Calculated properties

At the r2SCAN+rVV10 level, AlGeSe (No. 166) shows a calculated density of 4.08 g/cc, a decomposition energy (negative if stable) of 12 meV atom⁻¹ and an atomisation energy per atom of 4.08 eV per atom.